Simulation summary

gas-phase ligand-exchange reaction WO2Cl2 + SiH2Cl2 → WH(O)2Cl + SiHCl3; ωB97X-D3(BJ); W-H distance (new bond, first product) 1.72 Å; MBO(W–H) for the new bond in the first product 0.97; Hirshfeld charge of W in the first product 0.77 e; d(Si–Cl) of the new bond in the second product 2.03 Å; Mayer bond order of the new Si-Cl bond in the second product 1.22; charge on the silicon centre in the second product by Hirshfeld partitioning 0.35 e
gas-phase ligand-exchange reaction WH(O)Cl3 + AlH3 → WH2(O)Cl2 + AlH2Cl; ωB97X-D3(BJ); W-H distance (new bond, first product) 1.68 Å; MBO(W–H) for the new bond in the first product 0.92; Hirshfeld charge of W in the first product 0.60 e; d(Al–Cl) of the new bond in the second product 2.10 Å; Mayer bond order of the new Al-Cl bond in the second product 1.18; charge on the aluminum centre in the second product by Hirshfeld partitioning 0.52 e